## P-6m2 WC(11-20) on I4/mcm W5Si3(101)
r2SCAN+rVV10 results
interfacial work of separation: 5.53 J/m2
minimum atom–atom distance between film and substrate: 1.95 angstrom
work function difference (film minus the substrate): 0.285 eV

## F-43m ZnS(110) on a Pna21 CdP2(100) substrate
r2SCAN+rVV10 results
interfacial work of separation: 0.852 J/m2
minimum atom–atom distance between film and substrate: 2.38 angstrom
interface dipole potential step ΔV: 0.754 eV

## Fm-3m BaO(100) on a Pnma Sr2Sn(001) substrate
r2SCAN+rVV10 results
interfacial work of separation: 0.568 J/m2
minimum atom–atom distance between film and substrate: 2.53 angstrom
interface dipole potential step ΔV: -1.93 eV

## Im-3m W(100) on a P-6m2 WN(10-10) substrate
r2SCAN+rVV10 results
interfacial work of separation: 4.11 J/m2
minimum atom–atom distance between film and substrate: 2.03 angstrom
work function difference (film minus the substrate): -0.649 eV